Simulation summary

1. the gas-phase dissociative electron attachment e⁻ + GeH2(vinyl) → GeH2 + C2H3⁻: ωB97M-V//ωB97X-D3(BJ) (remark: not checked against measurements) thermochemical threshold energy at 0 K 1.79 eV
2. formation of a rearranged CrI2⁺ ion via e⁻ + CrI3 → CrI2⁺ + I + 2e⁻ in the gas phase: r2SCAN-D4//ωB97X-D3(BJ) (remark: not checked against measurements; includes a large, rough spin-orbit shift) thermochemical threshold energy at 0 K 10.80 eV